First-principles data

| compound | theory | VBO (GaP relative to MgGeN₂) [eV] | CBO (GaP relative to MgGeN₂) [eV] |
|---|---|---|---|
| F-43m GaP(110) on Pna21 MgGeN2(010) | r²SCAN+rVV10 with HSE06 band edges | 1.58 | -0.37 |